{"formula": "4H-silicon carbide", "case": "Ge replacing C (Ge_C), substitutional site 2b, coordination number 4 with Si ligands, mean bond length at the site 1.88 Å", "xc": "HSE06", "nearest-neighbor Ge-Si distance (charge state +2) [Å]": 2.19, "germanium displacement from the lattice site in the +2 charge state [Å]": 0.06, "nearest-neighbor Ge-Si distance (charge state 0) [Å]": 2.16, "germanium displacement from the lattice site in the 0 charge state [Å]": 0.00}